vacant O site near the boundary between non-crystalline Al2O3 and non-crystalline InGaZnO4 (5.1 Å deep in a-Al2O3, measured from interface 1) was studied in HISS (remark: one site in one model; one charge is only metastable; the same calculation in HSE06 missed its lab check), where its transition level above valence band of amorphous InGaZnO4 (+1/0) equals 4.06 eV.
Within TASK, missing O atom with H added, near the boundary of amorphous SiO2 on amorphous InGaZnO4 (model 2) (3.2 Å deep in a-InGaZnO4, measured from interface 1) (remark: one site in one model; the glass itself may hold the carrier; the passivant doesn't stay bonded at the defect; includes a wider rearrangement of the stack; an unsure charge correction; the same calculation in HSE06 missed its lab check) is found to have a transition level above valence band of amorphous InGaZnO4 (+3/+1) of 1.88 eV.
vacant O site near the boundary between non-crystalline HfO2 and non-crystalline InGaZnO4 (4.1 Å deep in the a-InGaZnO4 layer measured from interface 2, bonded to 1 Ga and 3 In) was studied in r²SCAN (remark: one site in one model; one charge is only metastable; the glass itself may hold the carrier; the defect moves or rebonds away from this site; a nearby site is lower; a lower state of another sort isn't counted; a lower structure may be missing; the same calculation in HSE06 missed its lab check), where its transition level above valence band of amorphous InGaZnO4 (+2/+1) equals 1.68 eV and its transition level above valence band of amorphous InGaZnO4 (+2/0) equals 1.67 eV.